Simulation summary

According to HSE, an Ag vacancy (V_{Ag}) in BaAgSF (P4/nmm) has an acceptor ionization energy (-/0) of 0.07 eV and a (-/0) charge transition level below the CBM of 2.45 eV.

According to r²SCAN+rVV10 with HSE06 band edges, an Ag vacancy (V_{Ag}) in Ag2SnTe2S (Cmc2_1) has an acceptor ionization energy (-/0) of 0.07 eV and a (-/0) charge transition level below the CBM of 0.52 eV.

At the r²SCAN level, the (0001) surface of SrCu2Ga (R-3m) (ending in Sr over Cu) shows a workfunction of 3.05 eV.

At the r²SCAN with HSE06 band edges level, a S-on-Sn antisite (S_{Sn}) in SrSnS3 (Pnma) (in the growth that favours it most) (remark: further charges may be stable) shows a defect formation energy at the valence band maximum (q = +2) of 0.18 eV and a defect formation energy at the valence band maximum (q = 0) of 2.05 eV.

At the r²SCAN with HSE06 band edges level, an O vacancy (V_{O}) in Pr2(HPO3)3·H2O (P2_1/c) (site 4e at 0.34 0.12 0.8, in equilibrium with the phases into which the crystal would decompose) (remark: further charges may be stable) shows a defect formation energy at the valence band maximum (q = +2) of -5.28 eV and a defect formation energy at the valence band maximum (q = 0) of 0.36 eV.

At the PBE0 level, Y on Ca's site next to interstitial F in CaF2 (Fm-3m) (remark: the host may rearrange around Y_Ca–F_i(-1)) shows a pairing energy (positive means attraction) for Y_{Ca}× + F_{i}′ ⇌ (Y_{Ca}-F_{i})′ of 0.38 eV.

According to r²SCAN, the (100) surface of Y2(CN2)3 (C2/m) (ending in N over C) has a surface energy γ of 0.47 J/m^2.

According to r²SCAN+U+rVV10, Mg3MnCl8 (R-3m) has an E_above_hull of 1 meV/atom and a mass per unit volume of 2.55 g/cm³.

At the r²SCAN with HSE06 band edges level, a Si vacancy (V_{Si}) in cadmium oxyorthosilicate (Cd3SiO5) (P4/nmm) (remark: further charges may be stable) shows a (3+/4+) charge transition level above the VBM of 0.15 eV, a (3+/4+) charge transition level below the CBM of 2.36 eV, a (2+/3+) charge transition level above the VBM of 0.60 eV, a (2+/3+) charge transition level below the CBM of 1.91 eV, a (+/2+) charge transition level above the VBM of 1.51 eV and a (+/2+) charge transition level below the CBM of 1.00 eV.

At the r²SCAN level, the (011) Ca2AuZn surface (Amm2) (outermost layer a half layer of Ca, subsurface Zn) shows a workfunction of 3.01 eV.

At the r²SCAN+rVV10 level, a (110)-oriented surface of indium(II) selenide (InSe) (Pnnm) (outermost layer Se, subsurface Se and In) shows a surface energy γ of 0.53 J/m^2.

According to r²SCAN, the (101) LaY7O12 surface (I2_12_12_1) (outermost layer LaO2, subsurface Y2O2, from the bulk band edges) has an ionisation energy of 4.46 eV.

At the HSE level, a N-on-Al antisite (N_{Al}) in Ga3AlN4 (P-43m) shows a (+/2+) charge transition level above the VBM of 1.06 eV, a (+/2+) charge transition level below the CBM of 2.57 eV, a (0/+) charge transition level above the VBM of 2.24 eV, a donor ionization energy (0/+) of 1.39 eV, an acceptor ionization energy (-/0) of 2.54 eV and a (-/0) charge transition level below the CBM of 1.09 eV.

At the HSE level, a substitutional Au dopant (Au_{Si}) in diamond cubic elemental silicon (Fd-3m) (remark: shallow levels aren't counted) shows a maximum stable defect charge q of 1 e and a lowest charge at which the defect is stable of -1 e.

According to r²SCAN+rVV10 with HSE06 band edges, Li replacing Sr (Li_{Sr}) in Sr2ZnP2 (Cmc2_1) (site 4a at 0 0.03 0, in the growth that favours it most) has an energy of defect formation with the Fermi level at the gap centre of 0.63 eV.

According to HSE, interstitial K in K2(OH)Br (P21/m) has a (0/+) charge transition level above the VBM of 4.99 eV and a donor ionization energy (0/+) of 0.18 eV.

According to HSE, the N-vacancy pair (N_{O}–V_{O}) in cubic scandium sesquioxide has an acceptor ionization energy (-/0) of 4.56 eV and a (-/0) charge transition level below the CBM of 1.14 eV.

At the r²SCAN level, the (0001) LaAlSi2 surface (P-3m1) (outermost layer Al, subsurface Si) shows a surface energy γ of 0.86 J/m^2.

At the r²SCAN level, a (01-11)-oriented surface of erbium oxyselenide (Er2O2Se) (P-3m1) (outermost layer O, subsurface Er, from the bulk band edges) (remark: 4f levels left out) shows an EA of 2.60 eV.

At the HSE level, N replacing S (N_{S}) in Mg5SeS4 (I4/mmm) (site 4e at 0 0 0.3) (remark: further charges may be stable) shows a (-/+) charge transition level above the VBM of 0.44 eV and a (-/+) charge transition level below the CBM of 3.07 eV.

At the r²SCAN+rVV10 with HSE06 band edges level, a Se vacancy (V_{Se}) in SrIn2Se4 (Fddd) (site 32h at 0.0 0.09 0.5) (remark: further charges may be stable) shows a number of singly occupied orbitals in the +2 charge state of 0.00, a number of singly occupied orbitals in the 0 charge state of 0.00 and a number of singly occupied orbitals in the -1 charge state of 1.

At the r²SCAN level, a randomly mixed alloy of CrFeB (I4/mcm) shows an E_mix of 65.7 meV/atom, a mixing enthalpy interaction parameter of 0.394 eV per shared site, a net spin magnetization of 0.71 Bohr magnetons per atom, a mass per unit volume of 7.15 g/cm³ and a relative volume of mixing ΔV_mix/V_Vegard of 0.0 %.

According to r²SCAN, the (001) AgSiTeO6 surface (C2/c) (outermost layer a half layer of Ag, subsurface 3 O) has a position of filled surface states above the valence band edge of 0.30 eV, an energy separation of unfilled surface states below the conduction-band bottom of 0.24 eV and an azimuthally averaged tensile surface stress of -1.2 N/m.

At the r²SCAN with HSE06 band edges level, Mg replacing Al (Mg_{Al}) in aluminium nitride (AlN) (F-43m) (remark: further charges may be stable) shows a number of singly occupied orbitals in the 0 charge state of 1 and a number of singly occupied orbitals in the -1 charge state of 0.00.